Calculated properties

amorphous Sb20Ge17Te36S27 by r2SCAN with HSE06's shift (remark: a learned potential made the glass; this method failed a lab check: Tauc gap, between like materials) -> calculated optical gap E_opt from Tauc extrapolation 0.984 eV
Ge2PSe7 glass by r2SCAN with HSE06's shift (remark: a learned potential made the glass; this method failed a lab check: Tauc gap, between like materials) -> calculated optical gap E_opt from Tauc extrapolation 1.57 eV
Ta23Si6.5O70.5 glass by r2SCAN with HSE06's shift (remark: a learned potential made the glass) -> calculated optical gap E_opt from Tauc extrapolation 4.82 eV, RI at 633 nm 1.974
Ti23.6Bi7.3Pb5.5O63.6 glass by r2SCAN with HSE06's shift (remark: a learned potential made the glass) -> calculated optical gap E_opt from Tauc extrapolation 3.66 eV, RI at 633 nm 2.387